Within r²SCAN+rVV10, MnTl3Sb2Se6 [C2/m] is found to have a calculated electronic band gap of 0.0 eV. Li2PbHfF8 [I-4] was studied in r²SCAN, where its electron effective mass for density of states calculations equals 7.4 m₀, its N_c at 300 K equals 5.1e+20 cm⁻³, its spacing of the two lowest CBs equals 0.01 eV, its hole eff. mass equals 8.0 m₀, its hole density-of-states effective mass equals 10 m₀ and its VB effective density of states at 300 K equals 7.9e+20 cm⁻³. Within r²SCAN, ScZr4Rh intermetallic [C2/m] is found to have an ε_1 at 633 nm of -3.9 and an Im(ε) at 633 nm of 26. AuZn6Ga intermetallic [P-1] was studied in r²SCAN, where its DOS(E_F) equals 0.24 per eV per atom. Zr2NiZn16 intermetallic [R3m] was studied in r²SCAN, where its wavelength of the reflectance dip equals 530 nm and its reflectance at the dip equals 49 %. rubidium rhodium oxide (Rb4RhO4) [I4/m] was studied in r²SCAN, where its electric field gradient V_zz at Rb equals 6.86 ×10²¹ V/m², its quadrupole asymmetry parameter for rubidium equals 0.04, its modulus of the rubidium nuclear quadrupole coupling e²Qq/h equals 22.1 MHz, its frequency of the uppermost Rb NQR line equals 11.1 MHz, its electric field gradient V_zz at Rh equals 11.7 ×10²¹ V/m² and its quadrupole asymmetry parameter for rhodium equals 0.00. AgAu15In4 intermetallic [P4/mmm] was studied in r²SCAN, where its In 5p orbital occupancy per atom equals 2.4 and its In 5p-band center vs. E_F (occupied states) equals -4.31 eV. Within HSE06, lutetium copper sulfide (LuCuS2) [P3m1] is found to have a calculated E_g (direct) of 3.14 eV and a calculated fundamental gap including spin–orbit effects of 2.40 eV.